Computed values

LDA predicts that SnReS4 in P2/m (on the lattice of SnReSe4) has a DOS near EF (about ±0.2 eV) of 0.719 states/eV per atom, a near-EF spin polarization of 17.44 % and a maximum atom-resolved spin moment of 0.508 μ_B.

PBEsol predicts that AuPdIn₈ in C222 (remark: doubtful: the k-mesh, or the interpolation on it, may be too coarse) has a DOS near EF (about ±0.2 eV) of 0.435 states/eV per atom.

vdW-DF-cx predicts that KLaNbRuO₆ in F-43m (remark: doubtful) has a DOS near EF (about ±0.2 eV) of 0.436 states/eV per atom and a maximum atom-resolved spin moment of 0.000 μ_B.

PBE gives Mo₂S₃ (molybdenum sesquisulfide) in P2₁/m (+1.2% biaxial strain in the (100) plane) a DOS near EF (about ±0.2 eV) of 0.461 states/eV per atom, an energy relative to the unstrained structure of 2.692 meV per atom and an average of the two in-plane principal stresses (tension taken as positive) of 2.288 GPa.